## Ga5AlAs6 in R3, C_{As} (site 4 of 4), site fraction 1/12
GGA-PBEsol results
energy of substitution: 2.3 eV

## In2PO5 in P-1, N_{O} (site 1 of 5), site fraction 1/20
r²SCAN results
remark: doubtful: it includes the strain energy of another functional's geometry
energy of substitution: 4.5 eV

## RbCu4S3 in P4/mmm, P_{S} (8-fold site), site fraction 1/12
GGA-PBEsol results
energy of substitution: 0.0 eV

## K2Mg2SbAs in C2/c, Te_{As}, site fraction 1/4
r²SCAN results
remark: doubtful
energy of substitution: 0.7 eV